SCAN run on Ir4MgZnHf2 (I4/mmm, #139), fixed Ir4MgZnAl2 cell finished: electronic density of states near the Fermi level (within about 0.2 eV) = 0.148 states/eV per atom
HSE03 run on W2CoPtSi2 (R-3m, #166) finished: electronic density of states near the Fermi level (within about 0.2 eV) = 0.617 states/eV per atom
LDA run on BaCrS2 (P4/nmm), +3% biaxial strain in the (001) plane finished: electronic density of states near the Fermi level (within about 0.2 eV) = 0.205 states/eV per atom, DOS spin polarization near EF = 39.66 %, maximum atom-resolved spin moment = 3.068 μ_B, magnetocrystalline anisotropy energy (MAE, easy axis positive) = 0.065 meV per atom, magnetocrystalline anisotropy energy density (positive for an easy axis) = 0.450 MJ/m³, M_orb for the most magnetic atomic species = -0.031 μ_B
optPBE-vdW run on Ge9Sn (I-4), -1.6% biaxial strain in the (001) plane finished: electronic density of states near the Fermi level (within about 0.2 eV) = 0.025 states/eV per atom, energy difference ΔE with respect to the unstrained lattice = 4.483 meV per atom, mean in-plane stress σ∥ (positive = tensile) = -1.720 GPa
LDA (VWN) run on VCu (P4/mmm, #123), fixed VNi cell finished: electronic density of states near the Fermi level (within about 0.2 eV) = 1.100 states/eV per atom, average vF = 3.928 10⁵ m/s
MS-B86bl run on W5V2 (I4/mmm, #139), fixed Nb5V2 cell finished: electronic density of states near the Fermi level (within about 0.2 eV) = 0.586 states/eV per atom
PBEsol run on Y4Ag2ZnGa (R-3m), +3.38% shear strain between [1-100] and [11-20] finished: electronic density of states near the Fermi level (within about 0.2 eV) = 0.929 states/eV per atom, energy difference ΔE with respect to the unstrained lattice = 2.467 meV per atom, τ_shear = 1.061 GPa
r2SCAN run on CoNi4Cu2 (C2/m, #12) finished: electronic density of states near the Fermi level (within about 0.2 eV) = 0.896 states/eV per atom, DOS spin polarization near EF = -66.07 %, polycrystalline shear modulus in the Voigt-Reuss-Hill approximation = 84.22 GPa, E_VRH = 221.6 GPa, maximum atom-resolved spin moment = 2.033 μ_B, isotropic Poisson ratio (VRH) = 0.316
LDA run on Mg3Cu4Sn (I4/mmm, #139), fixed Mg3Cu4Al cell finished: electronic density of states near the Fermi level (within about 0.2 eV) = 0.232 states/eV per atom
SCAN+rVV10 run on La2Cu2Cd (Immm, #71) finished: electronic density of states near the Fermi level (within about 0.2 eV) = 0.649 states/eV per atom
r2SCAN run on Cu4LiAl (C2/m, #12), -1% [001] uniaxial strain finished: electronic density of states near the Fermi level (within about 0.2 eV) = 0.281 states/eV per atom, energy difference ΔE with respect to the unstrained lattice = 0.447 meV per atom, σ (uniaxial, tension positive) = -1.142 GPa
PBEsol run on MnCo2Sn (Fm-3m), +1.5% biaxial strain in the (111) plane finished: electronic density of states near the Fermi level (within about 0.2 eV) = 0.347 states/eV per atom, average vF = 5.147 10⁵ m/s, DOS spin polarization near EF = 77.55 %, maximum atom-resolved spin moment = 3.167 μ_B, energy difference ΔE with respect to the unstrained lattice = 6.958 meV per atom, mean in-plane stress σ∥ (positive = tensile) = 5.634 GPa [expt.: unstrained MnCo2Sn (L2_1, Fm-3m): ordered moment 3.6 μB (for Mn)]
PBEsol run on Fe5Pd (P-3m1, #164) (remark: doubtful: the average over energy may be far from the value at the Fermi level itself, and can even change the other way) finished: electronic density of states near the Fermi level (within about 0.2 eV) = 1.167 states/eV per atom, DOS spin polarization near EF = -36.75 %
PBEsol run on Ti5Mo3 (P4/mmm), -2.25% uniaxial strain along [001], other dimensions held finished: electronic density of states near the Fermi level (within about 0.2 eV) = 1.548 states/eV per atom, energy difference ΔE with respect to the unstrained lattice = 4.962 meV per atom, σ (uniaxial, tension positive) = -4.673 GPa
r2SCAN+rVV10 run on TaW5Mo (Fmm2, #42) finished: electronic density of states near the Fermi level (within about 0.2 eV) = 0.381 states/eV per atom
rev-vdW-DF2 run on TiMo2S6 (P-31m, #162), fixed TiSn2S6 cell finished: electronic density of states near the Fermi level (within about 0.2 eV) = 0.975 states/eV per atom, DOS spin polarization near EF = -18.06 %, maximum atom-resolved spin moment = 0.423 μ_B
revTPSS run on CoRhCl6 (R-3), at 6 GPa finished: electronic density of states near the Fermi level (within about 0.2 eV) = 0.855 states/eV per atom, DOS spin polarization near EF = 12.68 %, maximum atom-resolved spin moment = 2.250 μ_B
mTASK run on Pb2Ge3C (Cm, #8), P = 8 GPa finished: electronic density of states near the Fermi level (within about 0.2 eV) = 0.061 states/eV per atom
r2SCAN run on TaVCo2 (P2_1/m, #11), P = 12 GPa finished: electronic density of states near the Fermi level (within about 0.2 eV) = 0.787 states/eV per atom
PBEsol run on PtLi7 (Fm-3m, #225), (001)-plane biaxial strain: +3% (remark: doubtful: the k-mesh, or the interpolation on it, may be too coarse) finished: electronic density of states near the Fermi level (within about 0.2 eV) = 0.364 states/eV per atom
r2SCAN run on D019 Ti3Sn (P6_3/mmc, #194), +0.75% [0001] uniaxial strain (remark: doubtful: the average over energy may be far from the value at the Fermi level itself, and can even change the other way) finished: electronic density of states near the Fermi level (within about 0.2 eV) = 1.039 states/eV per atom
r2SCAN run on TaPd (P4/nmm) finished: electronic density of states near the Fermi level (within about 0.2 eV) = 0.513 states/eV per atom, average vF = 5.016 10⁵ m/s
r2SCAN run on IrRhZnGa (F-43m, #216) finished: electronic density of states near the Fermi level (within about 0.2 eV) = 0.240 states/eV per atom, average vF = 9.385 10⁵ m/s, polycrystalline shear modulus in the Voigt-Reuss-Hill approximation = 97.89 GPa, E_VRH = 256.3 GPa, elastic constant C11 = 335.6 GPa, elastic constant C12 = 168.2 GPa
optPBE-vdW run on CaMgCu2Sb2 (P-3m1, #164) finished: electronic density of states near the Fermi level (within about 0.2 eV) = 0.092 states/eV per atom
HSE06 run on MgCo2AsP (I4mm) finished: electronic density of states near the Fermi level (within about 0.2 eV) = 0.395 states/eV per atom
r2SCAN run on TiNb4 (I4/m, #87), fixed TiMo4 cell finished: electronic density of states near the Fermi level (within about 0.2 eV) = 1.342 states/eV per atom
PBEsol run on Nb3Al2Mo4 (P-3m1, #164), -4.5% strain along the [1-100] axis, no transverse cell relaxation finished: electronic density of states near the Fermi level (within about 0.2 eV) = 0.655 states/eV per atom, energy difference ΔE with respect to the unstrained lattice = 32.99 meV per atom, σ (uniaxial, tension positive) = -15.38 GPa
LDA run on ZrTaS2Te2 (P3m1), -3.6% uniaxial strain along [1-100] finished: electronic density of states near the Fermi level (within about 0.2 eV) = 0.589 states/eV per atom
vdW-DF-C09 run on Y2NBi (P4/nmm, #129), shear strain of +4.5% between the [100] and [001] directions finished: electronic density of states near the Fermi level (within about 0.2 eV) = 0.110 states/eV per atom
r2SCAN+rVV10 run on Ni5GaSi (P4/mmm, #123) finished: electronic density of states near the Fermi level (within about 0.2 eV) = 0.939 states/eV per atom
PBEsol run on PtIn3 (I4/mmm, #139) finished: electronic density of states near the Fermi level (within about 0.2 eV) = 0.434 states/eV per atom, average vF = 9.083 10⁵ m/s
r2SCAN run on ZrRh4Au4 (I4/mmm, #139) finished: electronic density of states near the Fermi level (within about 0.2 eV) = 0.913 states/eV per atom